Computed values

* BaSrAg$_{2}$Se$_{2}$F$_{2}$ (#99), valence-band holes: HSE06 with spin–orbit coupling S at carrier concentration 1e+18 cm⁻³ and T = 300 K 521 μV K⁻¹, S at carrier concentration 1e+19 cm⁻³ and T = 300 K 324 μV K⁻¹, S at carrier concentration 1e+20 cm⁻³ and T = 300 K 142 μV K⁻¹, S at carrier concentration 1e+21 cm⁻³ and T = 300 K 56 μV K⁻¹
* FMoO4Tb (P2_1/c): DFT-r2SCAN vibrational Helmholtz free energy at 50 K 66 meV atom⁻¹, vibrational Helmholtz free energy at 100 K 64 meV atom⁻¹, vibrational Helmholtz free energy at 200 K 53 meV atom⁻¹, vibrational Helmholtz free energy at 298 K 34 meV atom⁻¹, vibrational Helmholtz free energy at 600 K -60 meV atom⁻¹, vibrational Helmholtz free energy at 1000 K -240 meV atom⁻¹
* Cu$_{2}$GaAlSe$_{4}$ (#82), conduction-band electrons: r2SCAN with spin–orbit coupling S at carrier concentration 1e+18 cm⁻³ and T = 600 K -326 μV K⁻¹, S at carrier concentration 1e+19 cm⁻³ and T = 600 K -149 μV K⁻¹, S at carrier concentration 1e+20 cm⁻³ and T = 600 K -62 μV K⁻¹
* Cu$_{3}$SbS$_{4}$ (#31): DFT-r2SCAN vibrational Helmholtz free energy at 50 K 34 meV atom⁻¹, vibrational Helmholtz free energy at 100 K 30 meV atom⁻¹, vibrational Helmholtz free energy at 200 K 11 meV atom⁻¹, vibrational Helmholtz free energy at 298 K -18 meV atom⁻¹, vibrational Helmholtz free energy at 600 K -150 meV atom⁻¹, vibrational Helmholtz free energy at 1000 K -384 meV atom⁻¹
* zircon-type ScPO$_{4}$ (#141): DFT-r2SCAN mean Sc on-site force constant 236 N/m, mean P on-site force constant 1010 N/m, mean O on-site force constant 355 N/m
* Ni(N2H4)3(NO3)2 (P-3c1): DFT-HSE06 high-frequency dielectric constant ε$_{∞}$ 2.66, refr. index 1.63, Δn 0.104, R (below E$_{g}$) 0.058, clamped-ion polarisability 17.6 Å³ per formula unit
* GdTa$_{3}$O$_{9}$ (#12), 600 K: DFT-r2SCAN phonon frequency below which 50% of the heat is carried for a grain size of 100 nm 72 cm⁻¹, phonon frequency below which 90% of the heat is carried for a grain size of 100 nm 465 cm⁻¹
* LiCeP4O12 (C2/c): DFT-HSE06 high-frequency dielectric constant ε$_{∞}$ 2.56, refr. index 1.60, Δn 0.009, R (below E$_{g}$) 0.053, clamped-ion polarisability 19.0 Å³ per formula unit
* Ca3TeO6 (R-3), at 300 K: DFT-r2SCAN κ$_{L}$ along a 9.2 W/mK, κ$_{L}$ along b 9.2 W/mK, κ$_{ph}$ ∥ c 8.5 W/mK
* Rb$_{3}$YF$_{6}$ (#225): DFT-r2SCAN (remark: has imaginary modes) high-frequency dielectric constant ε$_{∞}$ 1.96, refr. index 1.40, Δn 0.000, R (below E$_{g}$) 0.028, clamped-ion polarisability 12.6 Å³ per formula unit, highest polar longitudinal optical phonon frequency 487 cm⁻¹
* MgBeS2 (I-42d): DFT-r2SCAN Fröhlich α (electrons) 0.864, electron polaron binding energy 55 meV, electron effective mass including polaronic renormalisation 0.48 mₑ, hole Fröhlich coupling constant 1.48, hole polaron stabilization energy 94 meV, ⟨ħω_LO⟩ 63 meV
* Ba2Zn2P2O (C2/m), electrons: r2SCAN with spin–orbit coupling S at carrier concentration 1e+18 cm⁻³ and T = 900 K -528 μV K⁻¹, S at carrier concentration 1e+19 cm⁻³ and T = 900 K -334 μV K⁻¹, S at carrier concentration 1e+20 cm⁻³ and T = 900 K -155 μV K⁻¹